First-principles data

PBEsol on r²SCAN+rVV10 geometries predicts that a freestanding (101)-oriented tetragonal Hf$_{0.5}$Zr$_{0.5}$O$_2$ (P42/nmc) thin film with a thickness of 6 cation layers (indexed on a 3.6 × 3.6 × 5.2 Å cell, Hf and Zr in alternate planes, bare, doped with 1 Ti for Hf per 45 Å² cell, dopants in the outermost cation layer) (remark: not checked against measurements; the doped film is only metastable) has a dopant solution energy (rutile TiO$_2$ consumed, monoclinic HfO$_2$ formed) of 0.157 eV per Ti and a Δ(E$_{vac}$,near − E$_{vac}$,far) on doping (faces near to and far from the dopants) of -0.20 eV.

r²SCAN+rVV10 with HSE06 band edges predicts that a B$_\text{i}$ center in tellurobismuthite (dibismuth tritelluride) (remark: a lower state may be missing; this method missed its lab check) has a q$_{max}$ (stable charge states) of 3 e and a minimum stable charge q$_{min}$ of 0.00 e.

ωB97M-V//ωB97X-D3(BJ) predicts that loss of O⁺ from gas-phase AlOF⁺ leaving neutral AlF (remark: not checked against measurements) has a dissociation energy D_0 of 7.56 eV.

ωB97M-V with measured sublimation enthalpies predicts that the reaction 2 Al(CH3)2Cl(g) + 1/3 [CuI]3(g) → Cu(s) + Al(CH3)2I(g) + Al(CH3)Cl2(g) + CH3(g) (remark: this method missed its lab check) has a 298 K reaction enthalpy of 1.14 eV.

HSE06 hybrid DFT gives substitutional Cr on the Mo site next to Se vacancy in freestanding 2H-MoSe$_2$ monolayer (remark: may be a broken-symmetry spin state; such sites, shapes and spins missed their lab check) a total spin moment, charge state 0 of 2 μ_B, a total spin moment, charge state -1 of 1 μ_B and a total spin moment, charge state -2 of 2 μ_B.

r²SCAN+rVV10 predicts that the reaction Cu* + 2 Cl* + CH4(g) → Cu vacancy + CuCl(CH3)(g) + HCl(g) at a top Cu atom (originally bonded to 4 Cl) on CuCl$_2$(001) (1.67 nm² cell) (remark: this method missed its lab check on which materials etch; a lower magnetic state may exist) has an overall reaction energy per atom removed of 5.06 eV.

DD-r²SCAN gives a F$_\text{O}$ center in indium gallium zinc oxide (InGaZnO$_4$) (P2/m, No. 10) (with its cations ordered, in its lowest form at each charge) (remark: not checked against measurements) a lowest principal value of the elastic dipole tensor for q = +1, E$_F$ = E$_{VBM}$ (positive = expansive) of 1.5 eV, an elastic dipole tensor, middle principal component, q = +1, E$_F$ at VBM, positive if the defect expands the lattice of 2.8 eV and a highest elastic dipole principal value for the defect with charge +1, Fermi level at the top of the valence band (expansion positive) of 6.7 eV.

DFT (PBEsol) predicts that N solute at the Σ9 (114)[1$\bar{1}$0] STGB in bcc Mo (1.19 solute atoms per nm²) (remark: the same calculation in r2SCAN missed its lab check) has a minimum segregation energy over all sites, relative to the most stable bulk Mo site (negative if bound) of -2.26 eV.

RPBE-D3//r²SCAN+rVV10 predicts that PCl3 adsorbed on Si(100)-(2×1), with one OH and one H on each dimer, and every OH on the same side of the row (coverage 0.85 per nm², intact) (remark: not checked against measurements; at best metastable, as a reacted form is lower in r2SCAN+rVV10) has a binding energy to the surface (negative if bound) of -0.40 eV.

PBEsol + Landauer transport predicts that the (20$\bar{2}$5) symmetric tilt grain boundary about the [1$\bar{2}$10] axis in hcp Os (remark: the same calculation in r2SCAN missed its lab check; a lower structure may exist; may depend on the cell's size) has a RA product of 0.812 fΩ m², a mean electron reflection probability of 54.6 % and a Landauer conductance per unit area of 0.6728 ×10¹⁵ S/m².

r²SCAN+rVV10 predicts that wurtzite Al$_{0.67}$Sc$_{0.33}$N co-doped with Zn (4.17% of cation sites) and Si (4.17% of cation sites) (stress-free, one quasi-random Al28Sc16Si2Zn2N48 cell) has a volume per cation of 23.03 Å^3, a c/a of 1.539 and a mean wurtzite internal parameter u of 0.3933.

PBEsol (partly with r²SCAN force constants) + T-matrix and Boltzmann transport gives a Zn$_\text{Si}$ center in zincblende GeSi (ordered model, charge -2, no free-carrier scattering, 1e20 defects/cm³) (remark: the same calculation in r2SCAN missed its lab check on dopants that give free carriers; the real, disordered material conducts heat much less well) a κ$_{lat}$ at 300 K with the defects modeled as pure mass disorder of 85.2 W m⁻¹ K⁻¹ and a lattice thermal conductivity at 300 K with defect scattering from force-constant changes only of 64.2 W m⁻¹ K⁻¹.

r²SCAN + Landauer transport predicts that C at the Σ5 [001] symmetric tilt grain boundary with (210) boundary plane in fcc Ir (interstitial, 6.05 solute atoms per nm²) (remark: this method missed its lab check on pure metals' clean boundaries; the solute changed the boundary's structure; may not be converged) has an added area-specific resistance vs. the undoped boundary of 0.468 fΩ m², a RA product of 0.923 fΩ m², a mean electron reflection probability of 65.4 % and a Landauer conductance per unit area of 0.7087 ×10¹⁵ S/m².

HSE06 on r²SCAN geometries gives β-Ga$_2$O$_3$ (space group C2/m) doped with 1.6×10²¹ cm⁻³ B (4.17% substitution on the Ga sublattice) (periodic array of neutral dopants, site beside 4 O, at the undoped r2SCAN lattice, site symmetry m, no spin-orbit coupling) (remark: not checked against measurements; another form is close in energy, and other methods may prefer it) a calculated centre of gravity of the impurity band in the band gap above the top of the valence band of 0.14 eV, a calculated in-gap impurity band minimum (energy above the VBM) of 0.06 eV, a calculated E$_{max}$(in-gap impurity band) − E$_v$ of 0.17 eV, an in-gap impurity band (IB) occupancy of 100 %, a B character of the in-gap impurity band of 0.0 % and a degree of localisation of the in-gap impurity band on the atoms neighbouring B of 56 %.

a collision-limit estimate on ωB97M-V//PBE0-D3(BJ) with Lindemann falloff gives the gas-phase reaction CH3C(CH3)C(CH3)CH3 → CH3C(CH2)C(CH3)CH3 + H (remark: not checked against measurements) a common logarithm of an upper bound to k in s⁻¹ at 300 °C, N$_2$ bath gas at 100 Pa of -15.2.

ωB97M-V//r²SCAN+rVV10 predicts that hydroxylated monoclinic HfO$_2$($\bar{1}$11) (2.3 terminal OH and 2.3 bridging OH per nm²) with adsorbed CF (coverage 0.76 per nm², intact) (remark: not checked against measurements; at best metastable, as a reacted form is lower in r2SCAN+rVV10) has a binding energy to the surface (negative if bound) of -2.00 eV.

transition-state theory on r²SCAN+rVV10 (no better than guessing on published processes) gives the initial uptake of bis(ethylcyclopentadienyl)ruthenium after the inhibitor trimethylamine (100 Pa; a layer with a one-molecule gap in each cell wherever it stays) on bare Ru(0001) versus methylated amorphous SiO2 (a model of SiOCH), with 2.8 Si-CH3 and 1.4 OH per nm² (precursor at 10 Pa) (remark: this method missed its lab check on sticking probabilities; first steps on ideal surfaces, not a film's selectivity; one patch of a glass that a learned potential made; the slab may have a lower form; this approach missed its lab check on selectivity; uptake on Ru(0001) may be too high; uptake on SiOCH may be too high) a log10 of the ratio of the uptake rate on Ru(0001) to that on SiOCH at 250 °C of 18.6 and a log10 of the ratio of the uptake rate on Ru(0001) to that on SiOCH at 350 °C of 15.6.

PBE0-D3(BJ) gives the gas-phase reaction PI → P + I an initial-state P-I bond length for the ligand that is lost of 2.370 Å, a total Wiberg-Mayer bond order to the dissociating ligand of 1.35, an inverse compliance constant of the breaking bond of 214 N/m, a Σq_Bader over the atoms of the leaving ligand, reactant state of -0.14 e and a vertical electronic dissociation energy (unrelaxed fragments) of 255 kJ/mol.

rev-vdW-DF2 on r²SCAN+rVV10 geometries gives the reaction Si-N + H2 → Si-H + H-N of one molecule with one Si-N bond in silicon-rich amorphous SiN:H containing 13 at.% hydrogen (modeled as Si$_{52}$N$_{56}$H$_{16}$) (at one 1.79 Å bond picked as typical, with the attacked Si bonded to 1 H, 2 N and 1 Si, and the leaving N to 3 Si at angles of 108° and 115° to the bond) (remark: the same calculation in r2SCAN+rVV10 missed its lab check on reaction energies; the glass is a bond-switching model) a reaction energy relative to the gas-phase molecule and the pristine glass (negative = exothermic) of 1.18 eV.

HSE06 hybrid DFT predicts that a Se$_\text{Ge}$ center in germanium (Ge) (net spin 1 μB at charge +1 and 0 μB at charge 0) has a (+/0) donor level above the valence band of 0.58 eV and a (+/0) donor level below the conduction band of 0.21 eV. In the lab, Ge (Fd-3m) shows a defect level below the conduction band of 0.28 eV (for Se, 300 K, donor).

PBE0-D3(BJ)//ωB97X-D3(BJ) predicts that the gas-phase dissociative ionization e⁻ + POCl3 → POCl2 + Cl⁺ + 2 e⁻ (remark: not checked against measurements) has a thermochemical reaction threshold ΔE(0 K) of 16.59 eV.

DFT (PBEsol) gives tungsten monocarbide (WC) (P$\bar{6}$m2, No. 187) (WC-type structure, in tension along [2-1-10], other stresses relaxed) (remark: not checked against measurements) an engineering strain corresponding to the ideal tensile strength of 22.5 %.

rev-vdW-DF2//r²SCAN+rVV10 predicts that the reaction WCl5 → WCl4* + Cl* (dissociative adsorption) on bare Rh(111) (0.99 nm² cell) (remark: not checked against measurements; its electronic state is in doubt; r2SCAN+rVV10's magnetism here may be an artefact) has an E$_{ads}$ before reaction (negative = bound) of -3.93 eV, an energy of reaction, from isolated reactants to product of -4.22 eV and a reaction energy ΔE, separated reactants → product, at the most favorable site found of -4.41 eV.

ωB97M-V/SMD//B3LYP-D4 with no outer waters predicts that the aqueous half-reaction [SnCl(OH)4(H2O)]⁻ + 2 H⁺ + 2 e⁻ ⇌ [SnCl(OH)2]⁻ + 3 H2O (remark: this method missed its lab check; the method's mean absolute error on like measurements is 0.49 V) has a standard reduction potential vs. SHE of 0.31 V.

r²SCAN+rVV10//rev-vdW-DF2 predicts that the reaction SiCl4* → SiCl3* + Cl* on Mo/Si-terminated tetragonal MoSi2(110) (remark: the same calculation in rev-vdW-DF2 missed its lab check; the barrier may be too low, as DFT didn't follow the whole path) has a reaction barrier measured from the adsorbed reactant of 0.25 eV and a transition-state energy referenced to the vapour-phase reactant of -1.37 eV.

LAK + Boltzmann transport with a constant mean free path gives NbBe2 (Fd-3m) (r2SCAN structure) (remark: the same calculation in r2SCAN missed its lab check) a low-field ordinary Hall constant at 295 K (positive if hole-like) of 2.21 ×10⁻¹⁰ m³/C.

ωB97M-V//r²SCAN+rVV10 gives TiCl$_4$ adsorbed on GaN(0001), Cl-terminated at θ = 3/4 with respect to top Ga (coverage 0.95 per nm², intact) (remark: not checked against measurements; the slab has an unscreened polarization field) a binding energy to the surface (negative if bound) of -0.43 eV.

TASK on r²SCAN geometries gives β-Ga$_2$O$_3$ (space group C2/m) doped with 1.6×10²¹ cm⁻³ W (4.17% substitution on the Ga sublattice) (periodic array of neutral dopants, site beside 6 O, at the undoped r2SCAN lattice, site symmetry m, no spin-orbit coupling) (remark: not checked against measurements) a calculated mean energy of the lowest majority-spin W d level in the gap (above the valence band edge) of 3.44 eV, a calculated bottom of the lowest majority-spin W d level in the gap (above the valence band edge) of 3.39 eV, a calculated top of the lowest majority-spin W d level in the gap (above the valence band edge) of 3.47 eV, a filling of the lowest majority-spin W d level in the gap of 100 % and a share on W of the lowest majority-spin W d level in the gap of 81 %.

PBE0-D3(BJ)//ωB97X-D3(BJ) predicts that the exit-channel complex of the gas-phase MoF$_6$ + Al(C$_2$H$_5$)$_3$ → Mo(C$_2$H$_5$)F$_5$ + Al(C$_2$H$_5$)$_2$F ligand exchange (singlet) (remark: not checked against measurements) has a relative enthalpy at 298 K (vs. separated reactants) of -182.4 kJ/mol.

detailed balance with unit sticking on r²SCAN+rVV10//rev-vdW-DF2 predicts that SiI$_3$CH$_2$CHCH$_2$/CoSi$_2$(111) (Si-terminated) (remark: the same calculation in rev-vdW-DF2 missed its lab check on binding energies) has a log₁₀ of the desorption rate coefficient in s⁻¹ at 200 °C of 7.2, a log₁₀ of the desorption rate coefficient in s⁻¹ at 300 °C of 9.4 and a log₁₀ of the desorption rate coefficient in s⁻¹ at 400 °C of 10.9.

DFT (PBEsol) predicts that C atoms randomly occupying interstitial sites in elemental ruthenium (Ru) (P6$_3$/mmc, No. 194) (3.1 per 100 lattice sites) has a g(E$_F$), electronic density of states per atom at the Fermi level of 0.82 states/(eV atom).

DFT-LDA predicts that sub-stoichiometric tetragonal ZrO$_2$ (P42/nmc) with 6.25% uncompensated vacancies on O sites (stress-free, Zr32O60 cell) (remark: the same calculation in r2SCAN+rVV10 missed its lab check) has an energy relative to the polar o-phase (Pca2_1) of -10.9 meV per formula unit.